Computed values

We ran rev-vdW-DF2 on the band of the symmetric C-H stretch of CH2 bonded to two C (mixed with the symmetric C-H stretch of CH2 bonded to C and Si; one mode per cell) at the reacting site after the step Si-H* + Si(nPr)(OMe)3 → Si-Si(nPr)(OMe)2* + MeOH on Si(100)-(2×1), with one H on each dimer atom (1.2 nm² cell) (remark: not checked against measurements; the product may have lower forms) and found that its infrared intensity I_⊥ (per cell, field perpendicular to the surface plane) is 11 km/mol.
We ran PBEsol on the band of the symmetric C-H stretch of CH3 bonded to O (2 modes per cell) at the reacting site after the step O-H* + Si(nPr)(OMe)3 → O-Si(nPr)(OMe)2* + MeOH on α-cristobalite SiO2(101) with 4.9 single silanols per nm² (1.6 nm² cell) (remark: not checked against measurements; the product may have lower forms) and found that its infrared intensity I_⊥ (per cell, field perpendicular to the surface plane) is 58 km/mol.
When the band of the O-H stretch of hydrogen-bonded OH bonded to two Al (the higher in wavenumber of 2 such; one mode per cell) at the reacting site after the step O-H* + Hf(OMe)4 → O-Hf(OMe)3* + MeOH on hydroxylated α-Al2O3(0001) surface with 15.3 bridging OH groups per nm² (cell area 1.4 nm²) is calculated with PBEsol (remark: not checked against measurements; the product may have lower forms; rough, from few k-points), the I_IR per cell (in-plane, x + y) is 340 km/mol.
We ran rev-vdW-DF2 on the band of the antisymmetric Mo-F stretch of F bonded to Mo (mixed with the motion of the slab's own bonds; wag of NH2 bonded to Si; one mode per cell) at the reacting site after the step N-H* + MoF6 → N-MoF5* + HF on β-Si3N4(0001) covered with NH2 (6.0 nm⁻²) and NH (6.0 nm⁻²) (cell area 1.5 nm²) (remark: not checked against measurements; the product may have lower forms; less sure, as it couples to atoms that were held) and found that its infrared intensity I_⊥ (per cell, field perpendicular to the surface plane) is 2.7 km/mol.
When the band of the torsion of OH bonded to Hf (mixed with the Hf-O stretch of OH bonded to Hf; one mode per cell) at the reacting site before the step O-H* + SiMe2(NMe2)2 → O-SiMe2(NMe2)* + HNMe2 on hydroxyl-terminated monoclinic HfO2(-111) with 2.3 terminal and 2.3 bridged OH per nm² (cell area 1.3 nm²) is calculated with PBEsol (remark: not checked against measurements; rough, from few k-points), the I_IR per cell (in-plane, x + y) is 45 km/mol.
We ran PBEsol on the band of the Ge-H stretch of GeH bonded to three Ge (one mode per cell) at the reacting site before the step GeH3(g) + H* → GeH4(g) (at a surface Ge atom) on H-covered Ge(111) (1.2 nm² cell) (remark: not checked against measurements) and found that its infrared intensity I_⊥ (per cell, field perpendicular to the surface plane) is 22 km/mol.